| formula | space group | system | method | remark | formation energy per atom [eV per atom] |
|---|---|---|---|---|---|
| ordered MgS0.25Se0.5Te0.25 | C222 | chemically ordered, C222 | r2SCAN | - | -1.39 |
| Rb2Pb2AsP | R3m | - | SevenNet-l3i5 (machine-learned potential) | - | -0.33 |
| SnPtO4 | I4_1md | - | RPA@r2SCAN | - | -1.21 |
| In6GaP6Sb | R3m | - | r2SCAN | - | -0.31 |
| Zr2PdS6 | P-1 | - | r2SCAN+D3(BJ) | - | -1.28 |
| Hf2FeSi | I-4m2 | - | r2SCAN | doubtful: the cells may be in different spin or electronic states, so their differences needn't come from the stated change | -0.44 |
| BaHgSi | P6_3/mmc | - | LDA | doubtful: it includes the strain energy of another functional's geometry | -0.49 |
| CuHg2GaSe3S | Cm | - | PBEsol | - | -0.33 |
| TlInSe | C2/m | - | PBEsol | - | -0.30 |
| Li2UF8 | I4/mmm | - | HSE06 | - | -3.23 |
| MnRu3Al2 | P4/mmm | - | OFR2 | not the ground state; doubtful: it includes the strain energy of another functional's geometry | -0.47 |
| W4Ni3 | P6/mmm | - | PBEsol | - | 0.04 |
| SrAuBi | P-6m2 | - | HSE06 | doubtful: it includes the strain energy of another functional's geometry | -0.77 |
| Y3GeN | Pm-3m | - | PBEsol | - | -1.12 |
| ScHf3C2O2 | P3m1 | - | r2SCAN | - | -1.99 |
| Li2ZnBr2I2 | P1 | - | r2SCAN | - | -1.38 |
| Nb2VAu2 | I4/mmm | - | r2SCAN | - | -0.15 |
| Co3Sn4 | R-3m | - | SevenNet-l3i5 (machine-learned potential) | - | 0.04 |
| Ag4InBi | F-43m | - | r2SCAN | - | 0.06 |
| Y5ZrZn6 | Immm | - | PBEsol | - | -0.32 |
| ordered Sc0.5In0.25Ga0.25N | Ima2 | - | r2SCAN | - | -1.08 |
| MnPdCo3Ni3 | Amm2 | - | PBEsol | - | 0.06 |
| Ag2Se3 | Immm | - | MACE-MPA-0 (machine-learned potential) | - | 0.06 |
| NiAs-type zirconium monotelluride | - | - | LDA | - | -0.99 |